Crystal	Symmetry	Method	Result
Bi1 F1 O3 S1	P21/m, monoclinic	r²SCAN	energy above hull 105 meV/atom; cohesive energy 3.99 eV/atom; density 4.91 g/cm³; formation energy with spin-orbit coupling -1.452 eV/atom
tantalum niobium nickel phosphide TaNbNiP	P21/m, monoclinic	r²SCAN	mean Bader basin volume (Ta) 14.4 Å³; mean Bader basin volume (Nb) 13.9 Å³; mean Bader basin volume (Ni) 13.1 Å³; mean Bader basin volume (P) 16.0 Å³
rubidium lead bismuth oxide RbPbBiO3	P21/m, monoclinic	r²SCAN	energy above hull 34 meV/atom; cohesive energy 3.75 eV/atom; density 7.39 g/cm³; formation energy with spin-orbit coupling -1.254 eV/atom
Ca1 O8 S2 Zn1	C2/m, monoclinic	r²SCAN	field gradient Vzz (Ca) -3.23 ×10²¹ V/m²; field gradient's asymmetry (Ca) 0.51; quadrupole coupling size (Ca) 3.19 MHz; highest NQR line (Ca) 0.664 MHz; field gradient Vzz (Zn) -3.89 ×10²¹ V/m²; field gradient's asymmetry (Zn) 0.05